Relaxed structures from a DFT study of ZrCl4 adsorbed on bare InAs(110)

They can include metastable forms and reference structures, such as a clean host or a free molecule. Learned potentials proposed many of the starting structures, and made any amorphous part.

A slab (As30Cl4In30Zr), relaxed in r2SCAN+rVV10 with the first 24 atoms held:
65
Lattice="12.9027 0 0 0 12.1648 0 0 0 30" pbc="T T F"
As 2.15 1.718 5.001
As 6.451 1.719 5
As 10.752 1.718 5.001
As 2.151 7.801 5
As 6.451 7.801 5
As 10.752 7.801 5
In 0 0.429 5.724
In 4.301 0.43 5.723
In 8.601 0.43 5.723
In 0 6.512 5.723
In 4.301 6.512 5.723
In 8.602 6.512 5.723
In 2.15 3.001 7.326
In 6.451 3 7.326
In 10.753 3.001 7.326
In 2.151 9.083 7.326
In 6.451 9.083 7.326
In 10.752 9.083 7.326
As 0 4.536 7.421
As 4.301 4.535 7.42
As 8.602 4.535 7.42
As 0 10.617 7.421
As 4.301 10.618 7.421
As 8.602 10.618 7.421
In 8.593 0.027 9.539
As 10.759 7.605 9.55
As 2.152 1.542 9.563
As 6.437 1.555 9.56
As 10.756 1.556 9.562
In 0.023 6.073 9.568
In 4.304 6.055 9.578
In 8.585 6.084 9.556
As 2.163 7.627 9.56
As 6.44 7.631 9.569
In 0.001 12.161 9.578
In 4.299 12.155 9.571
As 0.019 4.499 11.692
As 4.31 4.494 11.714
As 8.599 4.495 11.67
In 10.726 9.193 11.669
As 0.008 10.646 11.74
As 4.295 10.631 11.728
As 8.574 10.672 11.664
In 2.159 2.943 11.832
In 6.458 2.936 11.842
In 10.765 2.964 11.829
In 2.149 9.093 11.781
In 6.453 9.111 11.788
In 0.152 6.427 13.42
In 8.393 6.426 13.365
In 4.299 6.494 13.369
In 4.317 0.423 13.467
In 8.667 0.305 13.573
In 12.873 0.355 13.588
As 10.72 7.594 13.829
As 10.754 1.767 14.147
As 2.196 7.835 14.127
As 6.401 7.842 14.147
As 2.154 1.696 14.166
As 6.491 1.674 14.163
Cl 9.047 10.458 15.351
Cl 12.545 10.848 15.909
Zr 10.967 9.024 16.127
Cl 12.639 7.433 16.738
Cl 9.664 8.533 18.008

A slab (As30Cl4In30Zr), relaxed in r2SCAN+rVV10 with the first 24 atoms held:
65
Lattice="12.9027 0 0 0 12.1648 0 0 0 30" pbc="T T F"
As 2.15 1.718 5.001
As 6.451 1.719 5
As 10.752 1.718 5.001
As 2.151 7.801 5
As 6.451 7.801 5
As 10.752 7.801 5
In 0 0.429 5.724
In 4.301 0.43 5.723
In 8.601 0.43 5.723
In 0 6.512 5.723
In 4.301 6.512 5.723
In 8.602 6.512 5.723
In 2.15 3.001 7.326
In 6.451 3 7.326
In 10.753 3.001 7.326
In 2.151 9.083 7.326
In 6.451 9.083 7.326
In 10.752 9.083 7.326
As 0 4.536 7.421
As 4.301 4.535 7.42
As 8.602 4.535 7.42
As 0 10.617 7.421
As 4.301 10.618 7.421
As 8.602 10.618 7.421
In 4.299 0.02 9.545
In 8.604 0.02 9.545
As 2.148 1.556 9.565
As 6.452 1.567 9.576
As 10.755 1.556 9.565
In 0 6.067 9.568
In 4.293 6.067 9.572
In 8.61 6.067 9.572
As 2.147 7.623 9.565
As 6.452 7.609 9.553
As 10.756 7.623 9.565
In 0.001 12.161 9.572
As 0 4.481 11.682
As 4.318 4.529 11.728
As 8.587 4.529 11.728
In 6.452 9.165 11.698
As 0.002 10.624 11.723
As 4.282 10.644 11.665
As 8.622 10.643 11.665
In 2.17 2.97 11.83
In 10.734 2.969 11.83
In 2.152 9.09 11.789
In 10.753 9.091 11.789
In 6.453 2.953 11.865
In 0.001 0.43 13.439
In 0.001 6.451 13.357
In 4.209 6.504 13.415
In 8.698 6.505 13.415
In 4.307 0.326 13.519
In 8.598 0.324 13.521
As 6.453 7.767 13.979
As 2.164 1.696 14.149
As 10.741 1.696 14.15
As 2.092 7.803 14.129
As 10.814 7.804 14.129
As 6.453 1.673 14.171
Cl 4.304 10.322 15.412
Cl 8.601 10.319 15.414
Zr 6.452 9.611 16.255
Cl 6.445 7.721 17.612
Cl 6.454 11.282 17.908

A slab (As30Cl4In30Zr), relaxed in r2SCAN+rVV10 with the first 24 atoms held:
65
Lattice="12.9027 0 0 0 12.1648 0 0 0 30" pbc="T T F"
As 2.15 1.718 5.001
As 6.451 1.719 5
As 10.752 1.718 5.001
As 2.151 7.801 5
As 6.451 7.801 5
As 10.752 7.801 5
In 0 0.429 5.724
In 4.301 0.43 5.723
In 8.601 0.43 5.723
In 0 6.512 5.723
In 4.301 6.512 5.723
In 8.602 6.512 5.723
In 2.15 3.001 7.326
In 6.451 3 7.326
In 10.753 3.001 7.326
In 2.151 9.083 7.326
In 6.451 9.083 7.326
In 10.752 9.083 7.326
As 0 4.536 7.421
As 4.301 4.535 7.42
As 8.602 4.535 7.42
As 0 10.617 7.421
As 4.301 10.618 7.421
As 8.602 10.618 7.421
As 2.157 1.523 9.549
In 12.894 6.11 9.54
In 12.886 0.001 9.556
As 6.464 1.545 9.561
As 10.741 1.549 9.569
In 4.302 6.079 9.578
In 8.601 6.072 9.57
As 2.155 7.638 9.562
As 6.454 7.624 9.562
As 10.738 7.637 9.56
In 8.605 12.138 9.579
In 4.324 12.154 9.568
In 2.124 3.111 11.668
As 8.597 4.548 11.728
As 4.309 4.564 11.74
As 12.875 4.59 11.665
As 4.32 10.581 11.693
As 8.611 10.576 11.714
As 12.901 10.576 11.671
In 6.45 3.01 11.781
In 10.755 3.028 11.788
In 2.164 9.045 11.829
In 6.46 9.024 11.833
In 10.76 9.018 11.842
In 4.457 0.343 13.421
In 12.696 0.343 13.365
In 8.598 0.411 13.37
In 8.618 6.505 13.467
In 0.067 6.388 13.574
In 4.271 6.435 13.591
As 2.121 1.51 13.827
As 6.497 1.754 14.128
As 10.702 1.758 14.146
As 2.153 7.85 14.148
As 6.455 7.777 14.166
As 10.792 7.755 14.163
Cl 0.45 4.379 15.353
Cl 3.943 4.762 15.91
Zr 2.367 2.934 16.125
Cl 4.045 1.352 16.742
Cl 1.051 2.425 17.992

A slab (As30Cl4In30Zr), relaxed in r2SCAN+rVV10 with the first 24 atoms held:
65
Lattice="12.9027 0 0 0 12.1648 0 0 0 30" pbc="T T F"
As 2.15 1.718 5.001
As 6.451 1.719 5
As 10.752 1.718 5.001
As 2.151 7.801 5
As 6.451 7.801 5
As 10.752 7.801 5
In 0 0.429 5.724
In 4.301 0.43 5.723
In 8.601 0.43 5.723
In 0 6.512 5.723
In 4.301 6.512 5.723
In 8.602 6.512 5.723
In 2.15 3.001 7.326
In 6.451 3 7.326
In 10.753 3.001 7.326
In 2.151 9.083 7.326
In 6.451 9.083 7.326
In 10.752 9.083 7.326
As 0 4.536 7.421
As 4.301 4.535 7.42
As 8.602 4.535 7.42
As 0 10.617 7.421
As 4.301 10.618 7.421
As 8.602 10.618 7.421
As 2.15 1.518 9.538
As 6.46 1.543 9.562
As 10.744 1.543 9.561
In 4.316 6.098 9.556
In 8.601 6.061 9.572
In 12.887 6.099 9.556
As 2.151 7.63 9.572
As 6.469 7.634 9.559
As 10.734 7.634 9.559
In 8.602 12.143 9.578
In 4.322 12.154 9.572
In 12.881 12.154 9.572
In 2.15 3.186 11.577
As 8.602 4.52 11.712
As 4.36 4.564 11.71
As 12.843 4.564 11.71
As 0 10.586 11.679
As 4.301 10.586 11.68
As 8.602 10.621 11.736
In 6.467 2.956 11.817
In 10.736 2.956 11.817
In 2.15 9.057 11.835
In 6.459 9.067 11.807
In 10.745 9.067 11.807
In 8.601 0.434 13.446
In -0.001 6.524 13.438
In 4.301 6.524 13.437
In 8.602 6.5 13.409
In 4.443 0.197 13.57
In 12.76 0.197 13.569
As 2.151 1.646 13.755
As 6.462 7.801 14.14
As 10.741 7.801 14.14
As 6.459 1.734 14.161
As 10.745 1.733 14.16
As 2.15 7.795 14.169
Cl 0.459 11.01 15.729
Cl 3.843 11.014 15.731
Zr 2.148 0.742 16.147
Cl 0.399 1.877 17.242
Cl 3.888 1.875 17.259
